Crystal & Symmetry & System & Theory & Remark & Result \\
\hline
4H-SiC & - & C on the Si site next to H in an interstitial position, 4H polytype, charge 0, spin 1/2, on the hexagonal site of Si, about Cs symmetry, nucleus: Si with 4 C at 1.88 to 1.94 Å, 3.05 Å from the atom with the most spin, mean of 2 alike & HSE & the isotropic part lacks core polarization & isotropic HFCC of ²⁹Si -22.5 MHz; anisotropic ²⁹Si hyperfine constant b (A∥ = a + 2b) -1.65 MHz \\
substitutional P on the Ti site 1.0 Å below the Si-terminated C49-TiSi$_{2}$(021) surface & - & axes a < c < b, P relaxes off the site & rev-vdW-DF2 & the real surface would probably be partly covered by its own adatoms; metastable, as the impurity lies lower away from the site & vertical position of P above the clean surface's outermost atoms 0.77 angstrom; P displacement from the ideal lattice site 1.84 angstrom; minimum P–Si interatomic distance 2.34 angstrom; Bader charge on P -0.87 e; maximum displacement of the host atoms 0.43 angstrom \\
the gas-phase reaction TaO(OMe)3 → TaO(OMe)2 + OMe & - & - & a collision-limit estimate on PBE0-D3(BJ) & not checked against measurements & upper bound on log10(k∞/s⁻¹) at 200 °C -30.9; upper bound on log10(k∞/s⁻¹) at 300 °C -22.1; upper bound on log10(k∞/s⁻¹) at 400 °C -15.9 \\
a-Ga-Zn-O (cation ratio Ga:Zn = 5:1) & - & H atom (of a hydroxyl; nearest O at 1.044 and 1.41 Å; its O has Ga at 1.84 Å (which has 4 O), Ga at 1.89 Å (5 O)) at interstitial H (charge +1; as a hydroxyl; nearest metals Ga at 2.3 Å, Ga at 2.4 Å, Zn at 2.4 Å, Ga at 2.7 Å and Ga at 2.8 Å) & HSE06 on r²SCAN geometries & such values missed their lab check, which had only other elements; a learned potential made the glass & ²H NMR quadrupolar coupling parameter C_Q 0.110 MHz; asymmetry parameter of the nuclear quadrupole interaction 0.11 \\
hydroxylated rutile SnO$_{2}$(110) with 4.7 on-top OH and 4.7 bridging OH per square nanometre & - & reaction O-GaMe2* + H2O → O-GaMe(OH)* + CH4 (co-reactant's ligand exchange; following O-H* + GaMe3 → O-GaMe2* + CH4; the grafted Ga is bonded to one O and one OH of the surface), surface cell area 1.29 nm² & RPBE//r²SCAN+rVV10 & r2SCAN+rVV10 missed its lab check on barriers; sensitive to the slab's thickness & surface reaction barrier from the adsorbed reactant, E$_{act}$ 1.30 eV; E$_{TS}$ − E(separated reactants) 0.97 eV; reverse barrier from an intermediate 2.22 eV \\
Ta$_{2}$N & P$\bar{3}$1m & Cu solute, element-rich limits at μ$_{i}$ = μ$_{i}$(pure element) or where a vacancy formation energy reaches zero, other compounds neglected & RPBE on r²SCAN geometries & not checked against measurements & activation energy for interstitial diffusion at equilibrium under Ta-rich conditions, referenced to the most stable site 3.81 eV; activation energy for interstitial diffusion at equilibrium under N-rich conditions, referenced to the most stable site 4.99 eV \\
amorphous Al2O3 with 7.2 OH per nm² & - & Cl atom (in Cl3Hf; bonded to Hf; Cl-Hf 2.42 Å) of the adsorbed product of the step O-H* + HfCl4 → O-HfCl3* + HCl, coverage 0.90 per nm² & r²SCAN ΔSCF on r²SCAN+rVV10 geometries & its lab check passed, but had no case like this; one small patch, and a learned potential made the glass; the surface is metastable, as it has a lower form; the product may have lower forms & E$_{B}$(Cl 2p3/2) (adsorbate-free surface E$_{vac}$ = 0, calibrated to one experimental line) 203.68 eV \\
free-standing fluorite (Fm-3m) CeO$_{2}$(100) slab with 6 cation layers & - & with 4 adsorbed H$_{2}$O per face in a 29 Å² surface unit cell & r²SCAN+rVV10 & the same calculation in HSE06 missed its lab check; some molecules are loosely bound and turn easily; sensitive to the arrangement of H; the k-mesh can miss a band edge & bulk-referenced ionization potential (average of the two surfaces) 7.30 eV \\
SiMe3(OEt) adsorbed on hydroxylated monoclinic ZrO2(-111), with 4.5 bridging OH per nm² & - & coverage 0.75 per nm², intact & r²SCAN+rVV10 & a bond of the surface opens & closest bonding distance of adsorbate O to surface Zr 2.50 angstrom; shortest H···O hydrogen-bond distance (surface O-H donor) 2.04 angstrom; largest Δr(Si–O) upon adsorption 0.057 angstrom; largest Δr(C–O) upon adsorption 0.039 angstrom \\
Ti at the Σ27 (115)[1-10] symmetric tilt grain boundary in fcc Cu & - & one solute atom per 1.00 nm² & GGA-PBEsol & only its sign in r2SCAN was checked against measurements & Rice-Wang change in cleavage work per impurity atom (negative when embrittling), impurity at its minimum-energy site on either cleaved surface 0.23 eV \\
breaking of the Si–C bond in Si(OH)$_{2}$F-CH$_{2}$SiH$_{3}$ (model cluster for SiC or SiCO) by aqueous HF & - & 3 extra explicit H2O, [etchant] = 1 M, direct route, no adduct & LC-ωPBE-D3(BJ)/SMD//B3LYP-D4 & this method missed its lab check; the change with temperature is unreliable & lg(k/s⁻¹) per bond from Eyring theory at 80 °C and c(etchant) = 1 mol/L -11.7 \\
AlN(10-10), with one OH on each top Al and one H on each top N, after adsorbing 1.1 HCl per nm² & - & surface unit cell of 0.93 nm² & r²SCAN+rVV10 & the starting surface has a lower form & avg. Bader partial charge prior to modification, surface Al binding 1 added Cl 2.52 e; mean net atomic charge (Bader) after modification, surface Al with 1 added Cl neighbors 2.50 e; initial mean bond distance to back-bonded N neighbors, intact bonds, for surface Al that takes up 1 added Cl 1.893 angstrom; mean bond distance from surface Al carrying 1 added Cl to its back-bonded N neighbors, intact bonds, after modification 1.878 angstrom \\
interstitial H in amorphous InGaZnO4 of low density (5.24 g/cm³) & - & 168-atom sample no. 1 & r²SCAN + transition-state theory & a learned potential made the glass; the activation energy is too high, to judge by measurements & log₁₀ D$_{eff}$ (cm² s⁻¹) at 100 °C, accounting for trapping in charge state -1, with the Fermi level at the conduction-band minimum -19.3; log₁₀ D$_{eff}$ (cm² s⁻¹) at 200 °C, accounting for trapping in charge state -1, with the Fermi level at the conduction-band minimum -15.5; log₁₀ D$_{eff}$ (cm² s⁻¹) at 300 °C, accounting for trapping in charge state -1, with the Fermi level at the conduction-band minimum -13.0; log₁₀ D$_{eff}$ (cm² s⁻¹) at 400 °C, accounting for trapping in charge state -1, with the Fermi level at the conduction-band minimum -11.3 \\
HfZrO4 & Pc & Y on Hf's site, net spin 1 μB at charge 0 and 0 μB at charge -1 & HISS & the same atoms are lower as another defect; from an extrapolated curve; such values missed their lab check & structural relaxation energy of the q = 0 state from the atomic positions of the q = -1 state 1.31 eV; Huang–Rhys factor in charge state 0, starting from the geometry of charge state -1 40 \\
gaseous Ni(dmap)2 & - & dmap: 1-dimethylamino-2-propoxide & ωB97X-D3(BJ) & - & dipole moment 0.41 D \\
Si & - & Al substitutional next to a Se substitutional, charge +1, atom: Al with 3 Si at 2.40 to 2.41 Å and 1 Se at 2.57 Å, part of the defect & r²SCAN ΔSCF & such values missed their lab check, which had only other elements; one k-point can split like atoms by about 0.3 eV & Al 2p XPS chemical shift vs. Al on the Si site (q = -1) 1.50 eV; Al 2p initial-state CLS vs. Al_Si (q = -1) 1.41 eV; final-state contribution to the Al 2p core-level shift relative to Al on the Si site in charge state -1 0.09 eV \\
the reaction cyclo[CCHCHCHCH]* → CHCHCHCCH* on Al-terminated RuAl(100) & - & - & RPBE//rev-vdW-DF2 & not checked against measurements & reaction energy E$_{rxn}$, non-interacting separate adsorbates 0.94 eV \\
AlEt3 adsorbed on fluorinated monoclinic HfO2(001), with 7.6 bridging F per nm² & - & molecularly adsorbed at 0.95 per nm² & r²SCAN+rVV10 & one of several forms of this termination; the surface is metastable, as it has a lower form & Bader net charge on the adsorbed molecule or its fragments 0.23 e; vacuum-level change caused by the adsorbate -0.14 eV \\
extra Zn atom in hydrogenated amorphous silicon carbide (SiC:H) with 42% H & - & ensemble mean over amorphous models, lowest-energy site in each & r²SCAN & not checked against measurements; the glass is a bond-switching model; charge or spin leaves the guest in some cells; a charge between them is left out, as it didn't stay on the guest & (0/+2) level relative to the valence band maximum 0.09 eV \\
Ru(0001) surface with a 1/4 ML p(2×2) oxygen adlayer in hcp hollow sites & - & surface O atom (bonded to 3 Ru, and to Mo of the adsorbate; 0.1 Å above the adsorbate-free surface's top heavy atom) beside reacted MoOCl4 (split into Cl3MoO (on O and Ru) and Cl (on Ru)), adsorbate coverage of 0.99 per nm² & RPBE ΔSCF on r²SCAN+rVV10 geometries & its lab check passed, but had no case like this; other products may be lower & O 1s core-electron binding energy (CEBE) from E$_{F}$ on a scale anchored to one measured line 530.40 eV \\
amorphous In-Ga-Zn-O (In:Ga:Zn = 2:3:1) & - & Zn atom (bonded to 3 O; to 4 O without the defect; 2.53 Å from the defect) at an O vacancy holding one H (charge -1; as H on metal; the missing O was bonded to 2 In, 1 Ga and 1 Zn; nearest metals In at 1.5 Å, In at 1.8 Å, In at 2.6 Å, In at 2.8 Å and Ga at 3.4 Å) & HSE06 on r²SCAN geometries & such values missed their lab check; a learned potential made the glass; metals trap two of the electrons, and in HSE06 such forms are almost never as stable as charge +1 & zinc-67 quadrupolar coupling C_Q 50.8 MHz \\
oxidative addition reaction RhCl3 + H2 → RhH2Cl3 in the gas phase & - & - & PW6B95-D3(BJ)//ωB97X-D3(BJ) & the same calculation in ωB97M-V missed its lab check on transition metals' reaction enthalpies; a ground state's spin is unsure; a species has a lower, rearranged form; the bond is only partly broken in the product & Δ$_{r}$H(298 K) 2.4 kJ mol⁻¹ \\
isolated neutral Na–Cs atom pair & - & lowest state found, E(AB) − E(A) − E(B) & scalar-relativistic CCSD(T) & not checked against measurements & pair potential V(r) at r = 2 Å 4.149 eV; pair potential V(r) at r = 2.2 Å 2.198 eV; pair potential V(r) at r = 2.4 Å 1.131 eV; pair potential V(r) at r = 2.6 Å 0.497 eV; pair potential V(r) at r = 2.8 Å 0.087 eV; pair potential V(r) at r = 3 Å -0.192 eV \\
O interstitial in amorphous In-Zn-O (In:Zn = 1:5) & - & at a site where it rests at charge 0 as a peroxide ion, with O bonded to Zn at 1.99 Å, In at 2.21 Å, and O bonded to Zn at 2.03 Å, In at 2.20 Å, In at 2.47 Å, Fermi level at the conduction band minimum, against ½O2 & r²SCAN & a learned potential made the glass; not checked against measurements, and a related check on crystals missed; one site in one model & energy required to form the defect in charge state 0 0.53 eV; energy required to form the defect in charge state -2 -0.56 eV \\